Calculated properties

## NaCu(SO₄)F [C2/c], element: Na
DFT (r2SCAN) results
energy above hull after full Na removal: 61 meV atom⁻¹